First-principles data

r2SCAN+U run on Rb2TlCrF6 (Fm-3m) finished: magnitude of the Cr spin magnetic moment with spin-orbit coupling = 2.41 μ_B
r2SCAN shifted to the HSE06 gap + spin-orbit coupling run on Fr2NaIrF6 (Fm-3m) finished: lowest photon energy with direct absorption coefficient α_dir ≥ 10 μm⁻¹ = 8.62 eV, absorption coefficient at 589 nm from direct transitions = 0.00 per μm, maximum theoretical PV efficiency for a 0.5-micrometer-thick absorber (direct absorption only) = 0.0 %